{"formula": "hexagonal Ba₃FeN₃", "sg": "P6₃/m", "case": "double counting: following, kelvin: 600", "xc": "PBEsol+DMFT at 600 K, paramagnetic", "Eg (DMFT, paramagnetic) [eV]": 0.0, "long-lived local magnetic moment (DMFT) [Bohr magnetons]": 2.0, "equal-time local moment from DMFT [Bohr magnetons]": 2.40}